[rev-vdW-DF2] 4H-SiC(0001), with one OH on each top Si atom, ordered monolayer of the silanetriol C11H26O4Si (O-H* + R-Si(OH)3 → O-Si(OH)2R* + H2O, R = 11-hydroxyundecyl), 3.49 molecules per nm², 2 per cell (remark: this kind of calculation missed its lab check; on the hexagonally stacked one of this polytype's two terraces; the silanes aren't cross-linked): z_max(molecules) − z_max(uncoated surface), excluding H atoms = 11.9 angstrom
[DFT-HSE06] monoclinic HfO2 (P21/c), Br on O's site, charge +2, spin 1/2, on the O site with 3 Hf at a mean 2.08 Å, about C1 symmetry, nucleus: O with 3 Hf at 2.04 to 2.15 Å, 2.64 Å from the atom with the most spin (remark: this charge is never the stable one): principal component of A(¹⁷O) with the smallest absolute value = -1.36 MHz, principal component of A(¹⁷O) with the second-largest magnitude = -1.61 MHz, ¹⁷O A-tensor eigenvalue of largest magnitude = -19.8 MHz, core-polarization contribution to the ¹⁷O isotropic hyperfine coupling constant = 5.05 MHz
[PBE0-D3(BJ)/SMD//B3LYP-D4] aqueous cleavage of the Si-O bond of Si(OH)2-O in the ring Si(OH)2O(SiH2O)2 (a cluster model of strained SiO2) by F⁻ with NH4⁺, associative mechanism, 3 additional explicit waters, preformed etchant complex at 1 mol/L (remark: this method missed its lab check; the change with temperature is unreliable): log10 of the per-bond transition state theory rate in s⁻¹ at 80 °C with 1 M preformed etchant complex = 4.4
[r2SCAN-D4/SMD//B3LYP-D4] aqueous cleavage of the Si-B bond of SiH2(OH)-BH3⁻ (a cluster model of boron-doped silicon) by OH⁻ with N(CH3)4⁺, microsolvated by 3 additional H2O, c(preassociated etchant) = 1 mol/L, direct path without an adduct (remark: this method missed its lab check): ΔG‡(25 °C, largest rise from reactants or any earlier minimum) = 121.8 kJ/mol, log10 of the per-bond transition state theory rate in s⁻¹ at 25 °C with 1 M preformed etchant complex = -8.6
[rev-vdW-DF2 with spin-orbit coupling] a parallel bilayer of CdCl2 on ZrSe2 in AbC AbC stacking, sites lettered from the bottom, anions in capitals, strained to a common lattice (remark: not checked against measurements): valence band edge Ev at the zone centre relative to the vacuum above the top surface = -5.581 eV, contribution of layer 1 from the bottom to the valence band maximum = 100 %, contribution of layer 2 from the bottom to the valence band maximum = 0.00 %, M-valley conduction band edge Ec relative to the vacuum level on the upper side = -5.261 eV, contribution of layer 1 from the bottom to the conduction band minimum = 99 %, contribution of layer 2 from the bottom to the conduction band minimum = 1 %
[r2SCAN+rVV10] isolated slab with 8 metal-atom layers built from bulk ferroelectric Pca21 Hf0.5Zr0.5O2 in the (001) orientation, polarization along c, alternating Hf and Zr planes, 1×2 supercell, 1 O²⁻ moved from the negative to the positive surface per 53 Å² cell (remark: not checked against measurements): Δd_7,8/d_bulk (cation layers counted from the positive-polarization face) = 7.3 %
[DD-r2SCAN] monoclinic ZrO2, substitutional C on the O site (CO), O site with 3 Zr ligands, mean bond length 2.09 Å, net spin moment 0 μB when the charge is +4 and 1 μB when it is +3 (remark: it has rearranged away from the named sites; the host also self-traps holes; such barriers missed their lab check, and real ones can be far lower): classical thermal barrier for hole capture from the 1D configuration-coordinate model, starting charge state +3 = 0.50 eV, Eb (Marcus), hole capture, q = +3 = 0.48 eV
[RPBE] Cr at the coincidence interface of Ru(0001) with β-Si3N4(0001), one solute atom per 1.58 nm², matched at 25:3 surface cells, rotated by 30°, Si3N4 strained by 2.6% and 2.6% (remark: the same calculation in r2SCAN missed its lab check; an idealized interface, with no sites tried inside the Si3N4; the fracture surfaces are metastable): effect of solute on work of separation, per solute atom, Rice-Wang (positive = cohesion-enhancing, negative = embrittling), Ru-side fracture surface carrying the solute = -0.09 eV
[DFT-r2SCAN] Rh (Fm-3m), vacancy-assisted K migration, replacing rhodium, with a rhodium-site vacancy as its partner (remark: not checked against measurements): Em (3D) = 1.94 eV, E_saddle,max (solute hops) − E_min (solute–vacancy pair) = 0.03 eV, solute–vacancy binding energy (positive = attractive) = 0.90 eV
[r2SCAN+rVV10] bare Co(0001), surface Co atom (bonded to 9 Co, and to F of the adsorbate; level with the adsorbate-free surface's top heavy atom; one of 7 alike) beside the adsorbed product of the step WF6 → WF5* + F*, coverage 1.19 per nm² (remark: the product may have lower forms): d_min(Co–Co) = 2.41 angstrom, longest Co–Co bond = 2.57 angstrom, length of the Co-F bond to the adsorbed species = 2.03 angstrom
[r2SCAN+rVV10] one C atom on free-standing graphene with a Stone-Wales defect, at the transition state for passing through (remark: bonds of the sheet break open; changing places with one of the sheet's atoms may be far easier): distance from the midplane of the sheet = 1.10 angstrom, QTAIM charge of C = -0.12 e, μ_C (PAW sphere) = 0.00 μB, shortest distance from the guest C to the sheet's C = 1.39 Å, maximum atomic displacement Δr_max within the membrane = 0.55 angstrom, distortion energy of the sheet = 4.20 eV
[r2SCAN+rVV10] bond-switching model of amorphous SiO2 at normal density, one HF molecule, at one cell's bottleneck, in a ring of 7 Si and 7 O atoms, centred 2.38 Å from the nearest atom of the undisturbed glass, closest contact H to O 1.57 Å (remark: the glass is a bond-switching model): hop distance over the barrier = 2.9 angstrom, max net atomic shift over the hop (glass atoms only) = 0.2 angstrom, single-jump Ea from the less stable side (coarser settings) = 0.17 eV, diffusion barrier of that individual hop from its more stable site, with coarser settings = 0.19 eV
[r2SCAN on r2SCAN+rVV10 geometries] Si(100)-(2×1) with every dimer capped by one OH and one H, the OH groups aligned on one side of the row, N atom (in a molecule with no bond to the surface; bonded to H and 2 Si; accepting an H bond from O, donating an H bond to O) of intact adsorbed SiMe3(NHSiMe3), θ = 0.85 nm⁻² (remark: the surface is metastable, as it has a lower form): ground-state Bader charge of N = -1.97 e, QTAIM charge of N in the presence of the core hole, including the hole's charge = -1.55 e, Bader electrons gained by the adsorbate upon core-hole creation (overestimates the charge transfer) = 0.10
[DFT-PBEsol] OH-terminated amorphous InGaZnO4 (6.9 OH nm⁻²), band of the bend of OH bonded to Mo (mixed with the torsion of OH bonded to Mo; one mode per cell) at the reacting site after the step O-MoO2Cl* + H2O → O-MoO2(OH)* + HCl (earlier: MoO2Cl2 binds at O-H and loses Cl as HCl), in-plane cell area of 1.2 nm² (remark: such values missed their lab check in r2SCAN+rVV10; one small patch, and a learned potential made the glass; the product may have lower forms): harmonic normal-mode frequency = 1180 cm⁻¹
[DFT-PBEsol] Pca2₁ HfO2 with Sr on 6.25% and Nb on 12.5% of the cation sites, σ = 0, Hf26Nb4Sr2O64 SQS (one configuration), monodomain, direction 1 = longest axis, direction 3 = +P defined from the fluorite structure (remark: not checked against measurements): piezoelectric stress constant e33 = -1.13 C/m², piezoelectric stress constant e31 = -2.11 C/m², piezoelectric stress constant e32 = -1.72 C/m², piezoelectric stress constant e15 = -0.17 C/m², piezoelectric stress constant e24 = 0.88 C/m²
[HSE06 on r2SCAN+rVV10 geometries] antipolar Pbca-ZrO2 with 6.25% of the host cations replaced by magnesium and 3.12% of the oxygen sites left vacant to compensate, epitaxial constraint: polar phase (001), biaxial strain +2%, orientation of lowest energy for this phase, 1 SQS, Zr30Mg2O62 (remark: not checked against measurements): shift of the highest occupied level from its position in the polar Pca2_1 film, using anion alignment = -0.02 eV, ΔEC relative to the polar Pca21 film (aligned at the anions) = -0.14 eV